DFT results

| compound | space group | case | theory | remark | conduction band minimum below the vacuum level [eV] |
|---|---|---|---|---|---|
| TiHfS$_4$ | P2$_1$ | (100)-oriented surface, 5.8 Å film | r2SCAN | - | 5.4 |
| AgBiSTe | P4/nmm | (100) surface, 4.7 Å film | LDA | - | 4.8 |
| CrBa$_2$O$_3$F | P4/nmm | (100)-oriented surface, 7.9 Å film | HSE06 | - | 1.1 |
| YI$_3$ | - | neutral point defect V$_{\mathrm{Y}}$ in a sheet, 32-atom cell | HISS | doubtful | 6.4 |
| WZnO$_4$ | - | film with its surfaces parallel to the (001) planes, about 8 Å thick ({101} on the underlying tetragonal axes), with Se for the outermost O | GAM | - | 5.4 |
| AlYMgGe$_2$ | P3m1 | (11-20)-oriented surface, 8.5 Å film | MVS | - | 3.6 |
| GaIn$_2$Sb$_3$ | Imm2 | (010)-oriented surface, 20.3 Å film | r2SCAN | - | 4.2 |
| GeO | Imm2 | 2D form, 4 layers | MVS | - | 3.4 |
| CeS2 | P4/nmm | (100) surface, 4.0 Å film | HSE06 | doubtful: this k-mesh is coarse for a metal | 5.2 |
| Hf2Pt2S3Se5 | - | neutral S-on-Pt antisite in a sheet, 36-atom cell | PBEsol | doubtful | 4.9 |
| YAlO3 | - | (010) film, about 11 Å thick (on the ordered crystal's own axes) | PBEsol | - | 2.5 |
| HCoOCl | P6$_3$mc | (11-20)-oriented surface, 8.2 Å film | PBEsol | - | 5.3 |
| Ag2RuBr6 | - | neutral Ag vacancy in a sheet, 36-atom cell | HSE12s | doubtful | 6.7 |
| scheelite-type TcKO$_4$ | I4$_1$/a | (001)-oriented surface, 12.6 Å film | LDA | - | 4.3 |
| ReSrO$_3$ | C2/m | (110)-oriented surface, 15.6 Å film | HSEsol+SOC | - | 2.4 |
| CdZn2STe2 | Imm2 | (010) surface, 12.8 Å film | HSE06 | - | 3.7 |
| GeAs$_2$ | - | neutral point defect Ge$_{\mathrm{As}}$ (site 4 of 4) in a sheet, 48-atom cell | r2SCAN | - | 4.8 |
| As$_4$S$_3$Te$_3$ | - | 2D form | PBEsol | doubtful | 5.0 |
| AlIn$_4$N$_5$ | Cm | (010)-oriented surface, 5.1 Å film | r2SCAN | - | 4.4 |
| CdCN$_2$ | I-42d | (110)-oriented surface, 6.9 Å film | WC | - | 3.4 |
| CuYS$_2$ | P3m1 | (11-20)-oriented surface, 7.7 Å film | PBEsol | - | 3.0 |
| SnGe3 | Pmm2 | (110) surface, 10.6 Å film, hydrogen-capped | HSE12s | doubtful: this k-mesh is coarse for a metal | 3.5 |
| Pb$_2$BaF$_5$I | P4/nmm | (100)-oriented surface, 9.0 Å film | PBEsol | - | 3.5 |
| 2H-WTe$_2$ | - | 2D form, 2 layers | r2SCAN+rVV10 | - | 3.7 |
| ZnLi$_2$SiS$_4$ | I-4 | (100)-oriented surface, 11.1 Å film | HISS | - | 3.0 |
| Ca2AsI | R-3m | (11-20) surface, 4.3 Å film | PBEsol | - | 2.5 |
| U$_2$O$_4$BrCl | - | 2D form | optB86b-vdW+U+SOC | - | 5.6 |
| GaAlS3 | Pnma | (010) surface, 5.3 Å film | r2SCAN | - | 4.0 |
| AlGa$_2$As$_3$ | Cc | (010)-oriented surface, 3.5 Å film | LDA | - | 3.8 |
| Sr2ZnNAs | P21/m | (100) surface, 6.5 Å film | HSE06 | - | 1.6 |
| NbLaO$_4$ | P2/c | (010)-oriented surface, 5.7 Å film | HSEsol+SOC | - | 1.9 |
| Zn$_2$MgRb$_2$Se$_4$ | C2/m | (010)-oriented surface, 6.0 Å film | PBEsol | - | 3.0 |